DFT results

formula, space group, method, result
BaCuScSe₃, No. 11, r2SCAN+rVV10, stiffness matrix element C46 -1.8 GPa
CaY₂Al₉, No. 166, r²SCAN, stiffness matrix element C11 138 GPa; stiffness matrix element C12 40.8 GPa; stiffness matrix element C13 45.5 GPa; stiffness matrix element C33 152 GPa; stiffness matrix element C44 25.2 GPa; stiffness matrix element C14 -11.5 GPa
C₁₄H₁₄N₂NiO₅S₂, No. 2, r2SCAN+rVV10, stiffness matrix element C24 6.8 GPa; stiffness matrix element C25 0.8 GPa; stiffness matrix element C26 -2.5 GPa; stiffness matrix element C34 -0.3 GPa; stiffness matrix element C35 3.3 GPa; stiffness matrix element C36 -1.3 GPa
CaB2S4, Cc, r²SCAN, stiffness matrix element C44 33.4 GPa; stiffness matrix element C55 23.7 GPa; stiffness matrix element C66 12.5 GPa; stiffness matrix element C15 1.0 GPa; stiffness matrix element C25 0.0 GPa; stiffness matrix element C35 -16.7 GPa